DFT results

decomposition of NH3* to NH2* + H* over Ir(111) in the presence of coadsorbed cyclopentadienyl (Cp) at 1.2 nm⁻², 1.61 nm² of surface per periodic cell; rev-vdW-DF2 (remark: this method missed its lab check on clean surfaces' barriers; any barrier to entering the layer is left out); transition-state energy relative to the gas-phase reactant 0.20 eV
reaction Ni(dmap)2* → Ni(dmap)* + dmap* on Al/Ni-terminated NiAl(110) precovered with 1.8 CH3CH(CH2)CH3 per nm², 1.64 nm² cell, dmap: 1-dimethylamino-2-propoxide; r²SCAN+rVV10//rev-vdW-DF2 (remark: the same calculation in rev-vdW-DF2 missed its lab check on clean surfaces' barriers; the path may rise further; any barrier to entering the layer is left out; only an estimate, as no saddle converged; DFT didn't follow the whole path); transition-state energy relative to the gas-phase reactant -2.20 eV